Simulation summary

| Compound | Functional | Remark | Thermochemical threshold Eth(0 K) [eV] |
|---|---|---|---|
| the gas-phase dissociative electron attachment e⁻ + TaOF → TaO + F⁻ | ωB97M-V//ωB97X-D3(BJ) | not checked against measurements; spin-contaminated | 2.56 |
| the gas-phase dissociative ionization e⁻ + MgEt(OH) → Mg(OH)⁺ + C2H5 + 2 e⁻ | CCSD(T)//ωB97X-D3(BJ) | not checked against measurements | 9.83 |